First-principles data

a-InGaZnO4 at a low density of 5.24 g/cm³, O atom (of a hydroxyl; neighbours Ga at 1.93 Å (which has 4 O), In at 2.36 Å (6 O), Zn at 2.44 Å (5 O); H at 0.967 Å; 0.97 Å from the defect) at interstitial H (charge +1; as a hydroxyl; nearest metals Ga at 2.5 Å, Zn at 2.7 Å, In at 2.9 Å, Ga at 3.0 Å and In at 3.0 Å), spectral broadening 1 eV, measured ZnO peak used as the energy calibration standard by r²SCAN with a full core hole (remark: not checked against measurements; a learned potential made the glass) -> O K-edge σ_abs at peak 1 of 3 1.14 Mb, O K-edge XAS intensity at the top of peak 2 of 3 (as a cross section) 1.06 Mb, O K-edge absorption cross section at the 3rd of 3 peaks 0.36 Mb